Simulation summary

Q: What does PBE give for trigonal Zn₃SSeTe [P3m1] (-3% biaxial strain in the (11-20) plane)?
A: The hole mass (harmonic mean over directions) is 0.270 m_e, the energy relative to the unstrained cell is 14.87 meV/atom and the mean in-plane stress, positive in tension is -3.058 GPa.